DFT results

non-crystalline hafnium zirconium silicon barium oxide (Hf₀.₃₅Zr₀.₃₂Si₀.₁₇Ba₀.₁₆O₁.₈₄)
functional: r2SCAN+rVV10
remark: a learned potential made the glass
mass density: 6.072 g cm⁻³
tensile modulus: 89.8 GPa
mean cation coordination number: 6.09
average bond length: 2.210 angstrom
ΔE_form: -3.52 eV/atom

amorphous Al53Si35Mg12 oxide
functional: r2SCAN with HSE06's shift
remark: a learned potential made the glass
theoretical Tauc gap energy ET: 6.00 eV
real part of the refractive index at 633 nm: 1.604

amorphous Ge60Zn40 oxide
functional: r2SCAN with HSE06's shift
remark: a learned potential made the glass
real part of the refractive index at 633 nm: 1.816

non-crystalline Si:H (22 at.% H, ρ = 2.319 g/cm³)
functional: r2SCAN+rVV10
remark: a learned potential made the glass
tensile modulus: 101 GPa
CN_avg: 4.02
average bond length: 2.325 angstrom
ΔE_form: 0.250 eV/atom
pressure: 5.0 GPa

non-crystalline lanthanum hafnium zirconium silicon oxide (La₀.₃₄Hf₀.₃₁Zr₀.₂₅Si₀.₁O₁.₈₃)
functional: r2SCAN meta-GGA
remark: a learned potential made the glass
εs: 20.9

amorphous Zn58Ga42 oxide
functional: r2SCAN meta-GGA
remark: a learned potential made the glass
εs: 12.5

non-crystalline (Y₀.₆₇La₀.₃₃)₂O₃
functional: r2SCAN with HSE06's shift
remark: a learned potential made the glass
theoretical Tauc gap energy ET: 5.03 eV
real part of the refractive index at 633 nm: 2.016

non-crystalline Si₂₅B₁₂.₃O₅₁.₄N₁₁.₃
functional: r2SCAN+rVV10
remark: a learned potential made the glass
mass density: 2.244 g cm⁻³
tensile modulus: 68.3 GPa
mean cation coordination number: 3.64
average bond length: 1.579 angstrom
ΔE_form: -2.43 eV/atom

non-crystalline tin gallium oxide (Sn₀.₅₁Ga₀.₄₉O₁.₇₅₅)
functional: r2SCAN+rVV10
remark: a learned potential made the glass
mass density: 6.072 g cm⁻³
tensile modulus: 124 GPa
mean cation coordination number: 5.30
average bond length: 1.993 angstrom
ΔE_form: -1.85 eV/atom

non-crystalline silicon strontium aluminum oxide (Si₀.₅₄Sr₀.₃₃Al₀.₁₃O₁.₆₀₅)
functional: r2SCAN meta-GGA
remark: a learned potential made the glass
energy of formation per atom: -3.101 eV/atom

non-crystalline silicon barium zirconium oxide (Si₀.₅Ba₀.₃₄Zr₀.₁₆O₁.₆₆)
functional: r2SCAN meta-GGA
remark: a learned potential made the glass
εs: 10.3

amorphous As27Ge18Te45.1Se9.9
functional: a learned potential
mass density: 5.018 g cm⁻³
atomic number density: 30.63 atoms/nm³
⟨CN⟩: 2.69

non-crystalline aluminum hafnium strontium oxide (Al₀.₃₉Hf₀.₃₄Sr₀.₂₇O₁.₅₃₅)
functional: r2SCAN+rVV10
remark: a learned potential made the glass
mass density: 5.831 g cm⁻³
tensile modulus: 109 GPa
mean cation coordination number: 5.59
average bond length: 2.159 angstrom
ΔE_form: -3.44 eV/atom

amorphous As5S50Te45
functional: r2SCAN+rVV10
remark: a learned potential made the glass
mass density: 4.207 g cm⁻³
tensile modulus: 15.9 GPa
CN_avg: 2.15
average bond length: 2.466 angstrom
ΔE_form: 0.114 eV/atom

non-crystalline aluminum silicon potassium calcium oxide (Al₀.₃₉Si₀.₃K₀.₂₁Ca₀.₁O₁.₃₉)
functional: r2SCAN meta-GGA
remark: a learned potential made the glass
εs: 7.07

non-crystalline zirconium gallium tantalum oxide (Zr₀.₆₅Ga₀.₁₉Ta₀.₁₆O₁.₉₈₅)
functional: r2SCAN with HSE06's shift
remark: a learned potential made the glass
theoretical Tauc gap energy ET: 4.93 eV
real part of the refractive index at 633 nm: 2.169

non-crystalline aluminum magnesium phosphorus silicon oxide (Al₀.₆₁Mg₀.₁₇P₀.₁₄Si₀.₀₈O₁.₅₉₅)
functional: r2SCAN+rVV10
remark: a learned potential made the glass
mass density: 2.984 g cm⁻³
tensile modulus: 120 GPa
mean cation coordination number: 4.50
average bond length: 1.805 angstrom
ΔE_form: -3.05 eV/atom

non-crystalline Si₂₉.₃Ca₈.₈O₅₀.₇N₁₁.₁
functional: r2SCAN with HSE06's shift
remark: a learned potential made the glass
theoretical Tauc gap energy ET: 5.82 eV
real part of the refractive index at 633 nm: 1.643

non-crystalline Hf₂₄.₇Y₁₁.₆O₅₇.₃N₆.₄
functional: r2SCAN with HSE06's shift
remark: a learned potential made the glass
theoretical Tauc gap energy ET: 4.26 eV
real part of the refractive index at 633 nm: 2.132

non-crystalline tin zinc magnesium indium oxide (Sn₀.₄₇Zn₀.₂₅Mg₀.₂₃In₀.₀₅O₁.₄₉₅)
functional: r2SCAN+rVV10
remark: a learned potential made the glass
mass density: 5.819 g cm⁻³
tensile modulus: 122 GPa
mean cation coordination number: 5.26
average bond length: 2.050 angstrom
ΔE_form: -1.94 eV/atom

non-crystalline Te-Sb-Ge (19 at.% Sb and 13 at.% Ge, balance Te)
functional: r2SCAN+rVV10
remark: a learned potential made the glass
mass density: 5.691 g cm⁻³
tensile modulus: 21.2 GPa
CN_avg: 2.63
average bond length: 2.803 angstrom
ΔE_form: 0.0365 eV/atom

amorphous Al63La20Hf17 oxide
functional: r2SCAN+rVV10
remark: a learned potential made the glass
mass density: 5.185 g cm⁻³
tensile modulus: 126 GPa
mean cation coordination number: 5.34
average bond length: 2.051 angstrom
ΔE_form: -3.44 eV/atom

non-crystalline hafnium zirconium aluminum oxide (Hf₀.₃₉Zr₀.₃₉Al₀.₂₂O₁.₈₉)
functional: r2SCAN with HSE06's shift
remark: a learned potential made the glass
theoretical Tauc gap energy ET: 5.34 eV
real part of the refractive index at 633 nm: 2.052

non-crystalline titanium tantalum lanthanum oxide (Ti₀.₆₃Ta₀.₂₄La₀.₁₃O₂.₀₅₅)
functional: r2SCAN+rVV10
remark: a learned potential made the glass
mass density: 5.509 g cm⁻³
tensile modulus: 110 GPa
mean cation coordination number: 5.96
average bond length: 2.044 angstrom
ΔE_form: -3.31 eV/atom

non-crystalline Si-La-O (cation ratio Si:La = 83:17)
functional: a learned potential
mass density: 2.897 g cm⁻³
atomic number density: 65.56 atoms/nm³
mean cation coordination number: 4.427

non-crystalline lanthanum hafnium oxide (La₀.₆₉Hf₀.₃₁O₁.₆₅₅)
functional: r2SCAN+rVV10
remark: a learned potential made the glass
mass density: 7.160 g cm⁻³
tensile modulus: 96.0 GPa
mean cation coordination number: 6.50
average bond length: 2.368 angstrom
ΔE_form: -3.74 eV/atom

non-crystalline Te-As-Se-Ge (27 at.% As, 11.9 at.% Se and 7 at.% Ge, balance Te)
functional: a learned potential
mass density: 5.187 g cm⁻³
atomic number density: 30.11 atoms/nm³
⟨CN⟩: 2.531

non-crystalline Te-S-Ge (30 at.% S and 15 at.% Ge, balance Te)
functional: r2SCAN+rVV10
remark: a learned potential made the glass
mass density: 4.623 g cm⁻³
tensile modulus: 18.1 GPa
CN_avg: 2.40
average bond length: 2.529 angstrom
ΔE_form: -0.0498 eV/atom

non-crystalline Te-Ge-Se (34 at.% Ge and 21 at.% Se, balance Te)
functional: r2SCAN meta-GGA
remark: a learned potential made the glass
εs: 19.0

non-crystalline tantalum tellurium oxide (Ta₀.₅Te₀.₅O₂.₂₅)
functional: r2SCAN with HSE06's shift
remark: a learned potential made the glass
theoretical Tauc gap energy ET: 3.95 eV
real part of the refractive index at 633 nm: 2.160

amorphous Al37Hf36Si27 oxide
functional: r2SCAN meta-GGA
remark: a learned potential made the glass
εs: 10.3

amorphous Si50Ge29Al21 oxide
functional: r2SCAN with HSE06's shift
remark: a learned potential made the glass
theoretical Tauc gap energy ET: 5.47 eV
real part of the refractive index at 633 nm: 1.532